Co₂NiCu₃ (space group P3̄m1) was studied in DFT (PBE), where its N(E) within ~0.2 eV of EF equals 0.813 states/eV per atom, its spin polarisation near the Fermi level equals -60.68 % and its maximum site-projected spin moment equals 1.642 Bohr magnetons.